Calculated properties

Al2C2CrTa3 (P3m1, No. 156), +3% biaxial strain in the (0001) plane
functional: HISS
average volume per atom: 14 Å3/atom

C18H10O4 (P-1)
functional: rVV10
remark: doubtful
harmonic mean of the directional hole effective masses: 0.919 m_0

GaGdZn (P6_3/mmc, No. 194)
functional: DFT (r2SCAN)
density of states within about 0.2 eV of the Fermi energy: 0.443 states/eV per atom
spin polarization near the Fermi level: -3.29 %
largest on-site spin moment: 6.910 μB

Al4As3Ga2P3 (P3m1, No. 156)
functional: PBEsol+D3(BJ)
heat of formation: -0.4 eV atom⁻¹

cinnabar (HgS) (P3221), +1.5% biaxial strain in the (11-20) plane, other dimensions held
functional: SevenNet-0+D3(BJ) (machine-learned potential)
E_strain: 2.182 meV per atom
mean in-plane stress (negative in compression): 0.932 GPa

C22H14N2O2S (C2/c, No. 15), +0.8% biaxial strain in the (100) plane
functional: rVV10
E_strain: 0.119 meV per atom
mean in-plane stress (negative in compression): 0.153 GPa

Hf2O9Pb3Zr (Cm, No. 8)
functional: DFT (r2SCAN)
calculated minimum direct band gap: 3.508 eV

AlCoIrTi (P4_222, No. 93), on the lattice of TiCoNiAl
functional: DFT-LDA
net magnetic moment μ: 0.0 Bohr magnetons per atom

CdPb4S2Se3 (R-3m, No. 166), on the lattice of Pb4MgS2Se3
functional: DFT (PBEsol)
bulk modulus K: 63 GPa

Ca5PdAg4 (P4/mmm), +0.5% uniaxial strain along [100]
functional: DFT (r2SCAN)
density of states within about 0.2 eV of the Fermi energy: 0.572 states/eV per atom
E_strain: 0.125 meV per atom
longitudinal stress in uniaxial tension (+) or compression (−): 0.200 GPa

Co6Ge2NiSi2 (P3m1, No. 156)
functional: mBEEF
remark: doubtful: it includes the strain energy of another functional's geometry
heat of formation: -0.3 eV atom⁻¹

TaCo4Cu (F-43m), +3% biaxial strain in the (001) plane
functional: DFT (PBEsol)
E_strain: 21.90 meV per atom
mean in-plane stress (negative in compression): 9.612 GPa

ZrVI6 (P-31m)
functional: r²SCAN+D3(BJ)
harmonic mean of the directional hole effective masses: 1.444 m_0
largest on-site spin moment: 2.529 μB

CdZnTe2 (Pna21), -3.6% uniaxial strain along [001], other dimensions held
functional: DFT (PBEsol)
average electron effective mass: 0.08 m_0

FeLuSi (P4/nmm, No. 129)
functional: DFT (r2SCAN)
remark: doubtful: a missing or small moment may come from starting with too little spin, or none
heat of formation: -0.5 eV atom⁻¹

La3Ni2Pd (P4/mmm, No. 123)
functional: MACE-MPA-0 (machine-learned potential)
C44: 3.99 GPa
ν (Hill average): 0.426
longitudinal acoustic velocity (polycrystalline average): 3.041 km s⁻¹
speed of sound (shear waves, polycrystal): 1.092 km s⁻¹
Θ_D (elastic): 129.3 K

CaMn2P2 (I4/mmm, No. 139), +1% biaxial strain in the (001) plane, other dimensions held
functional: DFT (PBEsol)
mean nearest-neighbour distance: 2.393 Å
distance from calcium to the closest atom in its first coordination shell: 3.034 Å
longest Ca–neighbour distance in the first coordination sphere: 3.132 Å

KN2P (Fd-3m, No. 227)
functional: mBEEF
average electron effective mass: 0.49 m_0

NbO6ScSr2 (P4/mbm, No. 127)
functional: SevenNet-l3i5 (machine-learned potential)
heat of formation: -3.0 eV atom⁻¹

MgGa2HfO6 (R3), +3% uniaxial strain along [0001], other dimensions held
functional: MN15-L
calculated band gap E_g: 4.4 eV

Ga7InSSe7 (P3m1, No. 156), +3% biaxial strain in the (0001) plane, other dimensions held
functional: PBEsol+D3(BJ)
harmonic mean of the directional hole effective masses: 0.201 m_0

Ba2TlPCl2 (P-6m2), -0.75% uniaxial strain along [1-100]
functional: GW (G0W0@LDA)
calculated minimum direct band gap: 1.420 eV

Ag3LaSb2 (P-3m1, No. 164)
functional: DFT (PBEsol)
average volume per atom: 23 Å3/atom

GeS2 (P21/c), on the lattice of SiS2
functional: hybrid DFT (HSE06)
calculated band gap E_g: 3.4 eV
observed: unstrained GeS2 (amorphous): optical gap 3.07 eV (298 K, Tauc gap)

Co2Ni5Sn (I4/mmm, No. 139)
functional: hybrid DFT (HSE06)
net magnetic moment μ: 0.9 Bohr magnetons per atom

Au2Ba4BiP (Pmmm, No. 47), +3.38% shear strain between [001] and [010]
functional: MACE-MPA-0 (machine-learned potential)
E_strain: 1.296 meV per atom
shear stress: 0.365 GPa

Ge2SeTe3Zn2 (P3m1, No. 156)
functional: r²SCAN+rVV10
average volume per atom: 31 Å3/atom

Al4CuNiRu2 (P4mm, No. 99)
functional: hybrid DFT (HSE06)
heat of formation: -0.7 eV atom⁻¹

MnNi2Ta (P4/mmm, No. 123)
functional: WC
net magnetic moment μ: 0.4 Bohr magnetons per atom

C11H17NO3 (P1), -1.5% uniaxial strain along [001]
functional: HSE06+D3(BJ)
calculated band gap E_g: 5.7 eV

InPd4BiSb2 (Cc)
functional: PET-OMat-S (machine-learned potential)
bulk modulus K: 92 GPa

Al5FePdSr (Imm2, No. 44)
functional: DFT (PBEsol)
density of states within about 0.2 eV of the Fermi energy: 0.608 states/eV per atom
spin polarization near the Fermi level: -11.61 %
G_H: 41.48 GPa
VRH Young's modulus: 105.1 GPa
largest on-site spin moment: 0.587 μB
ν (Hill average): 0.266